According to r2SCAN meta-GGA, a neutral Ga-on-Sc antisite defect (next to 4 Ga, 1 Pd and 3 Rh) in Sc4RhPdGa2 [R-3m, no. 166] (32-atom cell, from the pure elements) has a defect formation energy of 0.96 eV.
At the HSE06 hybrid DFT level, Cu3AgCd2Ge2Te8 [C2, no. 5] (remark: doubtful: it includes the strain energy of another functional's geometry) shows an energy of mixing ΔE_mix (reference states: Cu2CdGeTe4 and Ag2CdGeTe4, both in space group I-42m) of 2.962 meV per atom.
At the r2SCAN meta-GGA level, a neutral La-site vacancy (17-fold site) in La4NiGa3 [Pmm2, no. 25] (32-atom cell) shows a max. displacement of host atoms of 0.479 Å.
At the HSE06 hybrid DFT level, K substituting for Cs in Cs2TcF6 [P-3m1, no. 164] (16.7% K) shows a density of states within about 0.4 eV of the Fermi energy of 0.320 states/eV per atom.
According to MS1, La6Ga2NO [Fm-3m, no. 225] has a density of states within about 0.4 eV of the Fermi energy of 0.543 states/eV per atom.
At the SCAN0 level, a neutral P-site vacancy (next to 3 Al and 1 In) in In2AlP3 [P21, no. 4] (24-atom cell) (remark: doubtful) shows a M_tot per cell of 0.000 Bohr magnetons and a largest atomic spin magnetic moment of 0.000 Bohr magnetons.
According to HSE06 hybrid DFT, a neutral Ni-site vacancy (next to 8 Al, 2 Ni and 4 Rh) in Rh3CoNi3Al7 [P1, no. 1] (28-atom cell) has a density of states within about 0.4 eV of the Fermi energy of 0.235 states/eV per atom, a spin polarisation near the Fermi level of 15.39 %, a M_tot per cell of 3.729 Bohr magnetons and a largest atomic spin magnetic moment of 1.560 Bohr magnetons.
At the r2SCAN+rVV10 level, Pd5PtAl2 [I4/mmm] shows a density of states within about 0.4 eV of the Fermi energy of 0.694 states/eV per atom.
At the HSE06 hybrid DFT level, Ge substituting for C (4-fold site) in Zr2Al2Si2C5 [R-3m, no. 166] (1 in 15) shows a substitutional energy of 4.83 eV.
According to r2SCAN meta-GGA, the neutral Sn self-interstitial in LaSnBi2 [P4/mmm, no. 123] (32-atom cell, from the pure elements) (remark: doubtful: the cell, or its vacuum, may be too small for this result) has a defect formation energy of 1.60 eV.
At the MS-PBEl level, the (100) surface of CaNbO3 [Pnma] (11.3 Å film) (remark: doubtful: it includes the strain energy of another functional's geometry) shows an E_surf of 1.17 J/m^2.
According to WC, LaFe [R-3m] has a density of states within about 0.2 eV of the Fermi energy of 0.993 states/eV per atom, an average Fermi velocity of 2.745 10⁵ m/s, a spin polarisation near the Fermi level of -1.97 % and a largest atomic spin magnetic moment of 1.219 Bohr magnetons.
According to r2SCAN meta-GGA, P substituting for N (next to 1 Nb and 5 Ti) in Ti4Nb3C3N4 [I4mm, no. 107] (25% P) (remark: doubtful: the average over energy may be far from the value at the Fermi level itself, and can even change the other way) has a density of states within about 0.4 eV of the Fermi energy of 0.400 states/eV per atom.
At the vdW-DF-cx level, a neutral In-on-Hf antisite defect in HfPt4In [P21/m, no. 11] (24-atom cell) shows a density of states within about 0.4 eV of the Fermi energy of 0.439 states/eV per atom.
At the DFT (PBEsol) level, Nb2MnPd [P4/mmm] (remark: without LO-TO splitting) shows a highest Γ-point phonon frequency of 238 cm^-1.
According to HSE06 hybrid DFT, the (100) surface of CuIn [I4/m] (14.1 Å film) (remark: doubtful: it includes the strain energy of another functional's geometry) has an E_surf of 0.79 J/m^2.
At the r2SCAN meta-GGA level, V2CoGa [P4/mmm] shows a density of states within about 0.4 eV of the Fermi energy of 1.042 states/eV per atom.
According to DFT (PBEsol), Pd3NiSiGe3 [Pm, no. 6] has a cell volume per atom of 14.9 Å³ per atom.
At the r2SCAN+D3(BJ)-ATM level, Zr4TiZn5 [P4/mmm, no. 123] shows a theoretical band gap Eg of 0.00 eV.
At the r2SCAN meta-GGA level, P substituting for As in Ti4AuAsN2 [P-6m2] (1 in 4) shows a substitutional energy of -0.54 eV.
According to rVV10, a nanosheet of Pt3TiTeSe7 [Cm, no. 8] (1 layer) (remark: doubtful) has an ionization energy of 5.56 eV.
According to HSE03, In2S3 [Cc, no. 9] has a lowest photon energy hν with α ≥ 10 μm⁻¹ of 3.497 eV, a reflectivity R(λ = 589 nm) of 18.65 %, a refractive index n (λ = 589 nm) of 2.521, an imaginary part of the refractive index at 589 nm of 0.000, a refractive index n (λ = 193 nm) of 2.357 and an imaginary part of the refractive index at 193 nm of 1.790. Experiment gives In2S3 (γ, P-3m1) a refractive index of 2.84 (300 K, Sb-doped).
According to HSE06 hybrid DFT, CaPb2Br6 [C2/m, no. 12] (remark: doubtful: it includes the strain energy of another functional's geometry) has a formation energy of -1.46 eV per atom.
At the TM level, a neutral Si-site vacancy (site 1 of 3) in Ca2TiPt3Si4 [P-4m2, no. 115] (40-atom cell, from the pure elements) (remark: doubtful: it includes the strain energy of another functional's geometry) shows a defect formation energy of 1.70 eV.
According to DFT (PBEsol), the Zr2ZnSi (010) surface [Amm2, no. 38] (9.5 Å film) has a vacuum work function of 3.81 eV.
At the AM05 level, the (110) surface of RuNiCuAl2 [I4mm] (8.4 Å film) shows a density of states within about 0.2 eV of the Fermi energy of 0.554 states/eV per atom.
According to r2SCAN meta-GGA, the neutral Ir self-interstitial in CaTi2Ir2 [I4/mmm, no. 139] (25-atom cell, from the pure elements) has a defect formation energy of 0.83 eV.
According to MACE-MPA-0 (machine-learned potential), Ba2ZrTaO6 [Fm-3m, no. 225] has a bulk modulus B of 147 GPa.
At the HSE06 hybrid DFT level, Cs substituting for Rb in RbKPtTe2 [Imm2, no. 44] (1 in 8) shows a substitutional energy of 0.03 eV.
At the PET-OMat-S (machine-learned potential) level, a neutral vanadium-on-Hf antisite defect (next to 12 Fe, 1 Hf and 3 V) in Hf3VFe8 [R3m, no. 160] (36-atom cell, from the pure elements) shows a defect formation energy of 0.86 eV.
According to PET-OMat-S (machine-learned potential), the CaCoMnGe2 (100) surface [I-4m2, no. 119] (3.9 Å film) has an E_surf of 1.16 J/m^2.
At the r2SCAN meta-GGA level, the TiPt2Zn2 (001) surface [C2/m, no. 12] (4.4 Å film) shows a density of states within about 0.2 eV of the Fermi energy of 0.570 states/eV per atom.